Computed values

crystal, symmetry, method, net magnetization [Bohr magnetons per atom]
Fe4 Ir1 W1, F-43m, r2SCAN, 1.5
Mg1 Sc2 Zr3, Cmcm, r2SCAN, 0.2
Ce3 Cl4 Eu1 O4, Pmm2, r2SCAN+U, 0.8
Ca1 Mn1 Sb3, Pbcm, r2SCAN, 0.0
LiUI4Cl2, C2, r2SCAN+rVV10, 0.0
Co3 La2 Si5, Ibam, r2SCAN, 0.0
Fe1 Ni1 P4, P2/m, r2SCAN, 0.0
Ir1 Li6 O6, R-3, r2SCAN, 0.0